First-principles data

1. low-density amorphous InGaZnO4 (mass density 4.75 g/cm³) containing an H_i defect, number of atoms: 168, sample index: 2: HSE06 + transition-state theory with r2SCAN prefactors (remark: a learned potential made the glass; the activation energy is too high, to judge by measurements) trap-limited defect diffusivity at 100 °C as log10(D in cm²/s), EF at the CBM, trapping in charge state -1 -23.4